Simulation summary

AuZr in P4/nmm by LDA => D_calc 12.68 g/cc, formation energy with respect to competing phases 10 meV/atom, density of states at the Fermi energy 0.52 per eV per atom
Pb18PtZr5Ti12O54 in Pm by r2SCAN => formation energy from the elements -2.49 eV atom⁻¹
Ba₂SrO₅ in I4/mmm by r2SCAN => bulk modulus K 79 GPa
Ba2(PO4)I in P21/c, (100) surface, atoms: as cut by r²SCAN+rVV10 => ionization potential (semilocal DFT) 8.01 eV, semilocal EA 3.08 eV